Simulation summary

HISS predicts that BeSe (P6$_{3}$/mmc) has a calculated E$_{gap}$ of 1.3 eV. Experimentally, BeSe (adamantine, F-43m) has a band gap of 4.3 eV (300 K).
HSE06 gives BaAu$_{2}$VSe$_{4}$ (I222) (ferromagnetic) (remark: doubtful) a calculated E$_{gap}$ of 0.2 eV.
HSE06 predicts that RuIn$_{3}$ (P4$_{2}$/mnm) (+1.5% equibiaxial strain in (110)) has a calculated E$_{gap}$ of 0.5 eV.
MN12-SX gives Sc$_{3}$Au$_{2}$In (P4/mmm) a calculated E$_{gap}$ of 0.0 eV.
HSE06 predicts that Hg$_{2}$Be$_{3}$Se$_{3}$Te$_{2}$ (Cm) has a calculated E$_{gap}$ of 1.3 eV.
optB88-vdW predicts that Y$_{7}$Ni$_{2}$TeSe (Imm2) has a calculated E$_{gap}$ of 0.0 eV.
rSCAN gives C6H8Br2N2Ni (P2/c) a calculated E$_{gap}$ of 1.1 eV.
vdW-DF2 predicts that InAl3P2As2 (R3m) has a calculated E$_{gap}$ of 1.2 eV.
HSE06 predicts that LaIrAs (I4$_{1}$md) has a calculated E$_{gap}$ of 0.0 eV. When it is measured, the band gap is 0 eV (a metal, no gap).
PBEsol gives Mg$_{2}$AgGaTe$_{3}$Se (Cm) (Cm ordering, 67% unlike pairs) a calculated E$_{gap}$ of 1.2 eV.
N12-SX predicts that BaYCuNiO$_{5}$ (P4mm) has a calculated E$_{gap}$ of 0.0 eV.
HSE06 gives BeHgCdS$_{3}$ (Imm2) (keeping the BeHgZnS$_{3}$ lattice) a calculated E$_{gap}$ of 2.2 eV.
HSE06 gives Pt$_{3}$Co$_{2}$ (Cmmm) a calculated E$_{gap}$ of 0.0 eV.
HSE06 gives LiIn5S4Se4 (P-42m) (+2% uniaxial strain along [110], other dimensions held) a calculated E$_{gap}$ of 2.1 eV.
vdW-DF3-opt1 predicts that Y$_{4}$Au$_{4}$SiGe$_{3}$ (Cm) has a calculated E$_{gap}$ of 0.0 eV.
rev-vdW-DF2 predicts that In$_{2}$B$_{4}$PSb$_{5}$ (P3m1) (+1.5% equibiaxial strain in (0001)) has a calculated E$_{gap}$ of 0.0 eV.